{"formula": "tetragonal Au2EuGe2", "sg": "I4/mmm", "case": "neutral Ge vacancy (V_{Ge}), 25 atoms per supercell, pure elements as reference", "xc": "r²SCAN", "remark": "doubtful: it includes the strain energy of another functional's geometry", "formation enthalpy [eV]": 0.82}
{"formula": "monoclinic Ag3BaSb2", "sg": "C2/m", "case": "(110) surface plane, 13.2 Å thick film", "xc": "HSE", "remark": "doubtful: it includes the strain energy of another functional's geometry", "surface energy γ [J/m2]": 0.53}
{"formula": "SiSn", "sg": "P3m1", "case": "neutral Sn vacancy (site 4 of 4), 32-atom cell, Sn-rich", "xc": "GGA-PBEsol", "remark": "doubtful", "formation enthalpy [eV]": 2.93}
{"formula": "monoclinic SrAs3", "sg": "C2/m", "xc": "MACE-MPA-0 (machine-learned potential)", "E_f [eV atom⁻¹]": -0.61}
{"formula": "Ta2V3Co", "sg": "R-3m", "case": "neutral N interstitial, 24-atom cell, from the pure elements", "xc": "GGA-PBEsol", "formation enthalpy [eV]": -0.90}
{"formula": "MnP-type WP", "sg": "Pnma", "case": "(010) surface, 8.1 Å film", "xc": "HSE", "work function φ [eV]": 4.60}
{"formula": "hexagonal SrHSBr", "sg": "P6_3mc", "case": "(11-20) surface plane, 7.0 Å thick film", "xc": "HSE", "remark": "doubtful: it includes the strain energy of another functional's geometry", "surface energy γ [J/m2]": 0.34}
{"formula": "triclinic Ga3AlIn2As4Sb2", "sg": "P1", "xc": "optB88-vdW", "remark": "doubtful: it includes the strain energy of another functional's geometry", "energy of mixing ΔE_mix (reference states: InAl2As2Sb and InGa2As2Sb, both in space group Cm) [meV atom⁻¹]": -1.461}